Simulation summary

| Compound | Space group | System | Method | Remark | Result |
|---|---|---|---|---|---|
| diamond cubic silicon | Fd$\bar{3}$m | Pt$_{\mathrm{Si}}$-H$_{\mathrm{i}}$ pair, total magnetic moment 1 μB for q = 0 and 0 μB for q = -1 | DD-r2SCAN | the spin is unsure | mass-weighted displacement ΔQ between the charge states (0/-1) 2.03 amu^½ Å; largest displacement of an atom between the charge states (0/-1) 0.13 Å |
| monoclinic HfO2 | - | technetium replacing hafnium, spin state with total moment 0 μB for defect charge -3 and 1 μB for defect charge -4, metastable form of the defect at charge -3 | DD-r2SCAN | one charge is never the lowest (negative U); a lower electronic state was found | mass-weighted displacement ΔQ between the charge states (-3/-4) 3.13 amu^½ Å; largest displacement of an atom between the charge states (-3/-4) 0.18 Å |
| beta-silicon nitride | P6$_{3}$/m | point defect Ta$_{\mathrm{Si}}$, total magnetic moment 1 μB for q = -2 and 0 μB for q = -3 | HSE06 | - | mass-weighted displacement ΔQ between the charge states (-2/-3) 6.25 amu^½ Å; largest displacement of an atom between the charge states (-2/-3) 0.80 Å |
| wurtzite gallium nitride | - | point defect Pt$_{\mathrm{i}}$, total magnetic moment 0 μB for q = +4 and 1 μB for q = +3 | DD-r2SCAN | one charge is never the lowest (negative U) | mass-weighted displacement ΔQ between the charge states (+4/+3) 2.42 amu^½ Å; largest displacement of an atom between the charge states (+4/+3) 0.22 Å |